Calculations on the surface reaction SiH2I2_ad → SiH2I_ad + I_ad on Si-terminated NbSi2(10-12) in the presence of 6.5 coadsorbed Br per nm² (periodic surface cell of 1.53 square nanometres) with r²SCAN+rVV10//rev-vdW-DF2 (remark: the same calculation in rev-vdW-DF2 missed its lab check on clean surfaces' barriers; the surface itself rearranges; the layer rearranges into a higher form than its reference, and a lower one may exist; the barrier may be too low, as DFT didn't follow the whole path; it binds differently on the clean surface) yield a transition-state energy relative to that on the clean surface, both referenced to the gas phase of 2.93 eV.
Calculations on the transfer of one hydrogen atom from N2H4* to the surface, leaving NH2NH*, on Ru(10-15) initially covered with 1.8 EtCp groups/nm² (periodic surface cell of 1.69 square nanometres) with rev-vdW-DF2 (remark: this method missed its lab check on clean surfaces' barriers; the clean surface's cell may differ in width) yield a transition-state energy relative to that on the clean surface, both referenced to the gas phase of 0.52 eV.
With RPBE//rev-vdW-DF2, we obtain for the reaction H2* + Cl* → HCl* + H* on Si-terminated NiSi2(111) precovered with 9.5 Cl per nm² (1.15 nm² cell) (remark: the barrier may be too high, as the path starts above the reactants' lowest state; the surface itself rearranges; the layer rearranges into a higher form than its reference, and a lower one may exist; DFT didn't follow the whole path) a transition-state energy relative to that on the clean surface, both referenced to the gas phase of 2.48 eV.
With RPBE//rev-vdW-DF2, we obtain for the reaction Ni(EtCp)2* → Ni(cyclo[C(CHCH3)CHCHCHCH])(EtCp)* + H* on Ni/Si-terminated NiSi(111) precovered with 1.3 (EtCp) per nm² (1.54 nm² cell) (remark: the clean surface's cell may differ in width) a transition-state energy relative to that on the clean surface, both referenced to the gas phase of 0.31 eV.
With RPBE//rev-vdW-DF2, we obtain for MoOCl4* → MoOCl3* + Cl* on Mo(110) precovered with 14.3 Al/nm² (periodic surface cell of 1.12 square nanometres) (remark: the clean surface's value is doubtful) a transition-state energy relative to that on the clean surface, both referenced to the gas phase of 1.60 eV.
Calculations on the reaction Cu(hfac)(cod)* → Cu(CF3C(O)CC(CF3)O)(cod)* + H* on Al-terminated θ-CuAl2(001) precovered with 13.7 H per nm² (1.83 nm² cell, cod: 1,5-cyclooctadiene, hfac: hexafluoroacetylacetonate) with r²SCAN+rVV10//rev-vdW-DF2 (remark: the same calculation in rev-vdW-DF2 missed its lab check on clean surfaces' barriers; the surface itself rearranges; the layer rearranges into a higher form than its reference, and a lower one may exist; may include a further rebuilding of the surface; the clean surface was searched harder than the layer; it binds differently on the clean surface) yield a transition-state energy relative to that on the clean surface, both referenced to the gas phase of 1.22 eV.
Calculations on Al(CH3)2Cl(ads) → Al(CH3)2(ads) + Cl(ads) on Al-terminated Al3Ti(110) at an Cl precoverage of 10.0 nm⁻² (periodic surface cell of 1.4 square nanometres) with optB88-vdW//rev-vdW-DF2 (remark: the same calculation in rev-vdW-DF2 missed its lab check on clean surfaces' barriers; the surface itself rearranges; counts from the reactant's rearranged layer; may include a further rebuilding of the surface; the clean surface's value is doubtful) yield a transition-state energy relative to that on the clean surface, both referenced to the gas phase of 3.60 eV.
Calculations on the reaction SiH3CH3* → CH3* + SiH3* on Co/Si-terminated CoSi(100) precovered with 3.4 CH2CHCH2 per nm² (1.17 nm² cell) with optB88-vdW//rev-vdW-DF2 (remark: the same calculation in rev-vdW-DF2 missed its lab check on clean surfaces' barriers; the layer rearranges into a higher form than its reference, and a lower one may exist; the clean surface's value is doubtful) yield a transition-state energy relative to that on the clean surface, both referenced to the gas phase of 0.80 eV.
Calculations on dissociation of adsorbed N2H4 into 2 adsorbed NH2 on Ir(111) at a Cl precoverage of 7.8 nm⁻² (periodic surface cell of 1.03 square nanometres) with RPBE//rev-vdW-DF2 (remark: the search may have missed a lower arrangement of the layer; the saddle is mainly another motion than the bond's breaking) yield a transition-state energy relative to that on the clean surface, both referenced to the gas phase of 0.73 eV.
Calculations on the reaction Si3H8* → SiH3SiH2SiH2* + H* on Si-terminated tetragonal MoSi2(112) precovered with 4.0 N(CH3)2 per nm² (1.24 nm² cell) with RPBE//rev-vdW-DF2 (remark: it binds differently on the clean surface) yield a transition-state energy relative to that on the clean surface, both referenced to the gas phase of 1.08 eV.
With optB88-vdW//rev-vdW-DF2, we obtain for Ti(CH3)Cl3* → TiCl3* + CH3* on C54-TiSi2(111) (Si-terminated) with 3.7 N(CH3)2/nm² preadsorbed (periodic surface cell of 1.36 square nanometres) (remark: the same calculation in rev-vdW-DF2 missed its lab check on clean surfaces' barriers; the barrier may be far too high, as the path may not begin at the reactant's lowest pose; it binds differently on the clean surface) a transition-state energy relative to that on the clean surface, both referenced to the gas phase of 0.94 eV.
Calculations on the reaction SiH2I2* → SiH2I* + I* on Ni-terminated δ-Ni2Si(100) (b < a < c) with 22.9 Ni per nm² preadsorbed (periodic surface cell of 1.05 square nanometres) with rev-vdW-DF2 (remark: this method missed its lab check on clean surfaces' barriers; the saddle is mainly another motion than the bond's breaking; it binds differently on the clean surface; further bonds break past the saddle) yield a transition-state energy relative to that on the clean surface, both referenced to the gas phase of 0.79 eV.